Calculated properties

DD-RSH-CAM run on CsSm(CO3)2 (C2/c), Zr on Sm's site (remark: 4f levels left out) finished: transition level above valence band (+1/0) = 6.01 eV, transition level below conduction band (+1/0) = 2.78 eV
PBE0 run on ferroelectric orthorhombic HfO2, titanium-vacancy pair (Ti_{Hf}–Va_{Hf}) (remark: Ti_Hf–v_Hf(+2) can rearrange into a lower defect; the host may rearrange around Ti_Hf–v_Hf(+2); the host may rearrange around Ti_Hf–v_Hf(0); Ti_Hf–v_Hf can rearrange into a lower defect) finished: transition level above valence band (+2/0) = 0.90 eV
r2SCAN with HSE06 band edges run on wurtz-stannite HgCu2SiSe4, magnesium-on-copper substitution (Mg_{Cu}) finished: transition level above valence band (+1/0) = 1.04 eV, transition level below conduction band (+1/0) = 0.01 eV
HSE06 hybrid DFT run on hexagonal diamond Si (#194), substitutional antimony (Sb_{Si}) finished: transition level above valence band (+1/0) = 0.94 eV, transition level below conduction band (+1/0) = 0.03 eV; vs measured: Si (Fd-3m): defect level above the valence band = 1.07 eV (for Sb, donor), defect level below the conduction band = 42.51 meV (for Sb, neutral donor, ionization energy)
DD-RSH-CAM run on alpha-AlCuCl4, hydrogen at an interstitial site (H_{i}) finished: transition level above valence band (+1/0) = 2.98 eV, transition level below conduction band (+1/0) = 4.39 eV, transition level above valence band (0/-1) = 4.62 eV, transition level below conduction band (0/-1) = 2.75 eV
r2SCAN with HSE06 band edges run on W2LaRbO8 (#12), oxygen self-interstitial (O_{i}) finished: transition level above valence band (+2/+1) = 0.43 eV, transition level below conduction band (+2/+1) = 4.77 eV, transition level above valence band (+1/0) = 1.29 eV, transition level below conduction band (+1/0) = 3.90 eV, transition level above valence band (0/-2) = 2.95 eV, transition level below conduction band (0/-2) = 2.25 eV
r2SCAN with HSE06 band edges run on BeGeN2 (#33), vacant beryllium site (Va_{Be}) (remark: further charges may be stable) finished: transition level above valence band (+3/+2) = 0.06 eV, transition level below conduction band (+3/+2) = 4.97 eV, transition level above valence band (+2/+1) = 0.51 eV, transition level below conduction band (+2/+1) = 4.52 eV, transition level above valence band (+1/0) = 0.87 eV, transition level below conduction band (+1/0) = 4.16 eV
r2SCAN+rVV10 with HSE06 band edges run on W2MoSe2S4 (P-6m2), Nb on W's site finished: transition level above valence band (0/-1) = 0.11 eV, transition level below conduction band (0/-1) = 1.37 eV